## Si(100)-p(2×2) + 13.5 I/nm², adsorbed on the bare buckled-dimer surface, removal of one surface atom as SiI4(g), 1.18 nm² cell
r²SCAN+rVV10 results
remark: not checked against measurements; a rebuilt layer, which a real surface needn't reach; an upper bound
removal energy of the most easily removed site found, with surface species providing any ligands: -0.02 eV

## O3≡Ge• dangling bond near the GeO₂/Ge(001) interface, 3.7 Å into the amorphous GeO2 from interface 2, total charge 0, reaction: Ge• + H2O → Ge-OH + H
LC-ωPBE results
remark: one path at one site in one model; the released atom ends up bonded, not free; the reactants have a lower arrangement; not checked against measurements
forward reaction barrier: 1.69 eV
E_FS − E_IS: 0.07 eV

## vacuum-separated Hf₀.₅Zr₀.₅O₂ (110) slab containing 8 cation layers and constructed from the monoclinic structure (space group P21/c), Hf and Zr in alternate planes, with 3 × (O added as a peroxide) on each face per 38 Å² cell
r²SCAN+rVV10 results
remark: not checked against measurements
interplanar spacing of cation planes 7 and 8, indexed from the surface with the higher vacuum energy level: 1.380 Å

## amorphous In-Ga-Zn oxide (In:Ga:Zn = 5:1:3), Zn atom (bonded to 4 O; 2.97 Å from the defect) at interstitial H (charge +1; as a hydroxyl; nearest metals Zn at 2.3 Å, Zn at 2.4 Å, Zn at 2.6 Å, In at 2.8 Å and Zn at 3.0 Å)
LAK on r²SCAN geometries results
remark: such values missed their lab check; a learned potential made the glass
C_Q(⁶⁷Zn): 26.4 MHz